DFT results

Q: What does r2SCAN meta-GGA give for Bi4 O4 Se3 [#38] ((010) in-plane biaxial strain of -3.6%, no out-of-plane cell relaxation) (remark: without LO-TO splitting)?
A: The highest-frequency Γ mode without LO–TO splitting is 440 cm-1.